Calculated properties

We ran B3LYP-D4/C-PCM with no outer waters on aqueous-phase [Ni(CH$_2$N$_5$)(OH)(H$_2$O)$_4$] (octahedral, triplet, ligand bound by 1 ring N; ligand, in any protonation state: 5-aminotetrazolate) and found that its bond distance from Ni to the endocyclic N atom of the ligand is 2.048 Å, its r(Ni-OH) is 1.973 Å, its minimum Ni–O(H2O) bond distance is 2.153 Å and its longest Ni–O(aqua) distance is 2.162 Å.